Calculated properties

formula, system, method, remark, result
substitutional Ga on the Si site near the interface of Si₃N₄ on the polar faces of GaN, "5.6 Å into the amorphous Si3N4 from interface 1, the Ga face, (0001), of GaN against Si3N4, at a site bonded to 4 N, Fermi level at the VBM of GaN, against α-Ga and Si", HSE, one site in one model; a hybrid's energy for a metal is a doubtful reference; not checked against measurements, formation energy (charge 0) 1.93 eV; formation energy (charge -1) 3.44 eV
Al(CH₃)₂ adsorbed on the mixed aluminum/nickel-terminated (110) face of NiAl already covered with 7.5 CH₃ species per square nanometer, cell cross-section 0.94 nm^2, rev-vdW-DF2, "this method missed its lab check on clean surfaces; the layer rearranges into a higher form than its reference, and a lower one may exist; an adsorbed state may be short-lived; the layer has a lower arrangement that the search missed", "formation energy (against Al(s), CH4(g) and H2(g)) 1.03 eV; change in adsorption energy from the clean surface (positive if weaker) 0.82 eV"
Pt(CH2)(CH3)(cod) adsorbed on Pt(111), "cod: 1,5-cyclooctadiene", r2SCAN+rVV10//rev-vdW-DF2, "the same calculation in rev-vdW-DF2 missed its lab check; an adsorbate's ring lies on the surface, and has nearly left its metal", "formation energy (against Pt(s), CH4(g) and H2(g)) 8.60 eV"
Ni(CH2CHCH2)Cp adsorbed on Si-terminated NiSi2(111) precovered with 5.2 H per nm², 1.15 nm² cell, r2SCAN+rVV10//rev-vdW-DF2, the same calculation in rev-vdW-DF2 missed its lab check on clean surfaces, formation energy (against Ni(CH2CHCH2)Cp(g)) -1.76 eV; change in adsorption energy from the clean surface (positive if weaker) 0.18 eV
C₂H₅(ad) on a Rh(111) slab preloaded with 1.9 C5H4Et groups per nm², cell cross-section 1.57 nm^2, optB88-vdW//rev-vdW-DF2, the same calculation in rev-vdW-DF2 missed its lab check on clean surfaces, formation energy (against CH4(g) and H2(g)) 0.97 eV
CH₂CHCH₂ adsorbed on the mixed aluminum/iridium-terminated (110) face of IrAl already covered with 5.9 Al(CH₃) species per square nanometer, cell cross-section 1.02 nm^2, r2SCAN+rVV10//rev-vdW-DF2, the same calculation in rev-vdW-DF2 missed its lab check on clean surfaces, formation energy (against CH4(g) and H2(g)) 4.43 eV
F on O's site in amorphous In-Ga-Zn oxide (In:Ga:Zn = 5:1:6), "at an O site originally bonded to Ga at 1.87 Å, Zn at 2.02 Å, Zn at 2.10 Å, Zn at 2.14 Å, Fermi level at the conduction band minimum, against ½F2 and ½O2", HSE06 (relaxed in HSE06), a learned potential made the glass; not checked against measurements; one site in one model; may include the glass's own relaxation; includes a lasting rearrangement of the glass, formation energy (charge +1) -1.54 eV
gallium on the arsenic site near the Al₂O₃/GaAs(001) interface (As-terminated GaAs), "6.5 Å into the GaAs from interface 2, the lower As-terminated (001) face of GaAs against Al2O3, at a site bonded to 4 Ga, Fermi level at the VBM of GaAs, against α-Ga and grey As", r²SCAN, one site in one model; not checked against measurements, formation energy (charge -1) 2.48 eV; formation energy (charge -2) 3.06 eV
C₂H₅-precovered Ru(0001) (4.9 C₂H₅ per nm²) with adsorbed CH₃CH₂O, cell cross-section 1.02 nm^2, rev-vdW-DF2, this method missed its lab check on clean surfaces; the layer has a lower arrangement that the search missed; the search may have missed a lower arrangement of the layer, "formation energy (against CH4(g), H2O(g) and H2(g)) 1.06 eV; change in adsorption energy from the clean surface (positive if weaker) 0.36 eV"
amorphous indium gallium oxide (In:Ga = 1:5 in atomic ratio) with interstitial oxygen, "at a site where it rests at charge 0 as a peroxide ion, with O bonded to Ga at 1.87 Å, Ga at 2.12 Å, and O bonded to Ga at 1.89 Å, Fermi level at the conduction band minimum, against ½O2", HISS, "a learned potential made the glass; not checked against measurements, and a related check on crystals missed; one site in one model", formation energy (charge 0) 1.17 eV
a Si vacancy near the interface of nitrided SiO2 on the polar faces of 4H-SiC, "5.8 Å into the 4H-SiC from interface 1, the Si face, (0001), of 4H-SiC against nitrided SiO2, at a site bonded to 4 C, Fermi level at the VBM of 4H-SiC, against Si", HSE, one site in one model; not checked against measurements, formation energy (charge -1) 8.79 eV; formation energy (charge -2) 11.09 eV; formation energy (charge -3) 14.55 eV
interstitial O near the interface of amorphous ZrO2 on amorphous Al2O3, "2.6 Å into the amorphous Al2O3 from interface 2, bonded to 2 Al + 1 O at charge +2, bonded to 3 Al at charge -2, Fermi level at the VBM of amorphous ZrO2, against O2 molecules", HSE, one site in one model; not checked against measurements, formation energy (charge +2) -1.17 eV; formation energy (charge +1) 0.34 eV; formation energy (charge 0) 1.18 eV